First-principles data

| crystal | symmetry | measured | theory | result |
|---|---|---|---|---|
| HfPd$_6$Zn | P4/mmm, no. 123 | - | r2SCAN meta-GGA | shear modulus μ 57.2 GPa; Young's modulus of elasticity 155 GPa; Poisson's ratio 0.36; theoretical density 12 g/cc; K 180 GPa; universal anisotropy factor A$_U$ 2.0 |
| LaAc$_2$NpO$_8$ | P2/m, no. 10 | - | r2SCAN meta-GGA | electron effective mass for density of states calculations 11 m_e; effective density of states in the conduction band at 300 K 9.2e+20 cm^-3; E$_{CB2}$ − E$_{CB1}$ 0.51 eV; valence-band hole effective mass 2.0 m_e; effective hole mass for density of states calculations 4.8 m_e; valence band effective density of states N$_v$ at 300 K 2.6e+20 cm^-3 |
| K$_3$PaPu$_2$S$_6$ | C2/m, no. 12 | - | r²SCAN+rVV10 | mean K Bader volume 20.9 Å³; mean Pa Bader volume 20.7 Å³; mean Pu Bader volume 21.6 Å³; mean S Bader volume 32.5 Å³ |
| Li5Fe5Si7O24 | P1 | - | r²SCAN+U | electron effective mass for density of states calculations 14 m_e; effective density of states in the conduction band at 300 K 1.3e+21 cm^-3; energy offset of the next same-spin conduction band 0.14 eV; spin splitting between the conduction band edges 0.17 eV; valence-band hole effective mass 7.6 m_e; effective hole mass for density of states calculations 4.4 m_e |
| CaTeO3 | Pnma | - | r²SCAN shifted to the HSE06 gap | optical absorption edge at 1 μm⁻¹ (direct transitions only) 4.85 eV; calculated offset of the absorption onset above the band gap 0.15 eV; optical absorption edge at 10 μm⁻¹ (direct transitions only) 5.19 eV; α at 589 nm (direct transitions only) 0.00 per μm; theoretical maximum power conversion efficiency of a 0.5 μm thick solar cell from direct absorption 0.0 % |
| alpha-Si3N4 | P31c | refractive index 2.1 (α, single crystal); Si3N4 (amorphous): electronic permittivity 3.8 | r²SCAN shifted to the HSE06 gap | long-wavelength refractive index 1.96; optical dielectric constant 3.83; n(589 nm) 1.98; Δn (long-wavelength limit) 0.011; birefringence at 589 nm 0.011; V-number 55 |
| Y3MgC | Pm-3m | - | r2SCAN meta-GGA | average Y Bader charge 1.36 e; average Mg Bader charge -1.59 e; average C Bader charge -2.49 e |
| ZrTi$_2$Pd$_8$ | C2/m, no. 12 | - | r2SCAN meta-GGA | worst-axis ρ$_{0λ}$ 23.2 ×10⁻¹⁶ Ω m² |
| CaCuNiF$_6$ | P4$_2$nm, no. 102 | - | r²SCAN+U | minimum Cu–F interatomic distance 1.93 Å; minimum Ni–F interatomic distance 1.97 Å; minimum Ca–F interatomic distance 2.17 Å |
| AgIrTeO$_6$ | P$\bar{3}$1c, no. 163 | - | r2SCAN meta-GGA | dE_g/dP -21.3 meV/GPa; calculated band-gap deformation potential dE_g/d ln V 1.36 eV; calculated logarithmic volume derivative of the minimum direct bandgap 1.64 eV; log-log slope of magnetic moment versus volume 1.71; K 63.9 GPa |
| CaPdGa$_2$Si | Cmcm, no. 63 | - | r2SCAN meta-GGA | V$_{zz}$ at the Si nucleus -1.02 ×10²¹ V/m²; asymmetry parameter η of the Si EFG tensor 0.67 |
| Ti$_6$CON | P4$_2$nm, no. 102 | - | r2SCAN meta-GGA | per-atom electron population of the occupied Ti(3d) states 2.8; centroid of the occupied Ti 3d PDOS (E$_F$ = 0) -1.99 eV; per-atom electron population of the occupied C(2p) states 3.4; centroid of the occupied C 2p PDOS (E$_F$ = 0) -3.82 eV; per-atom electron population of the occupied O(2p) states 4.9; centroid of the occupied O 2p PDOS (E$_F$ = 0) -7.71 eV |
| FeGeP$_6$ | C2/m, no. 12 | - | r2SCAN meta-GGA | C$_{46}$ -6.8 GPa |
| Cd$_3$O$_2$Cl$_2$ | P2$_1$/c, no. 14 | - | r2SCAN meta-GGA | hole effective mass at 9° from the c axis 1.1 m_e; m$_h$* along b 1.5 m_e; m$_h$* (9° from a*) 4.0 m_e |
| KGdS2 | R-3m | - | r²SCAN+rVV10 | maximum integrated spin magnetization within an atomic sphere 6.97 μ_B |
| SnGe(PO$_4$)$_2$ | C2/m, no. 12 | - | r2SCAN meta-GGA | per-atom electron population of the occupied Sn(5s) states 1.9; occupied Sn 5s band center relative to the valence band maximum -3.12 eV; per-atom electron population of the occupied Sn(5p) states 0.8; occupied Sn 5p band center relative to the valence band maximum -3.90 eV; per-atom electron population of the occupied Ge(4s) states 0.6; occupied Ge 4s band center relative to the valence band maximum -10.20 eV |
| TeO2 | P-1 | - | r2SCAN meta-GGA | mean Te Bader volume 17.6 Å³; mean O Bader volume 14.9 Å³ |
| PuI$_2$Cl | Immm, no. 71 | - | r²SCAN+rVV10 | average Pu Bader charge 1.86 e; average I Bader charge -0.57 e; average Cl Bader charge -0.72 e |
| K2SrAcO4 | P2/m | - | r2SCAN meta-GGA | magnetic moment at the Ac site 0.07 μ_B |
| MnFe$_3$Nb$_8$O$_{24}$ | P1, no. 1 | - | HSE06 hybrid DFT | calculated minimum direct band gap 2.40 eV |
| C$_3$H$_5$N$_9$O$_4$ | P2$_1$/m, no. 11 | - | HSE06 hybrid DFT | calculated band gap 2.6 eV |
| Sr$_3$GaN$_3$ | Pnma, no. 62 | - | r2SCAN meta-GGA | energy separation ΔE to the next valence band 0.00 eV |
| TiVIr$_6$ | P4/mmm, no. 123 | - | r2SCAN meta-GGA | plasma energy 4.71 eV; rms Fermi velocity ⟨v_F²⟩^(1/2) 5.16 ×10⁵ m/s; resistivity–mean free path product (ρλ) 12.3 ×10⁻¹⁶ Ω m²; minimum plasma frequency 4.69 eV; ω$_p$,max 4.72 eV; resistivity × MFP along the best axis 12.2 ×10⁻¹⁶ Ω m² |
| KLaSnSe$_4$ | P2$_1$, no. 4 | - | r²SCAN+rVV10 | occupied Sn 5s band center relative to the valence band maximum -7.84 eV; per-atom electron population of the occupied Sn(5p) states 2.1; per-atom electron population of the occupied Se(4p) states 4.7; occupied Se 4p band center relative to the valence band maximum -1.65 eV |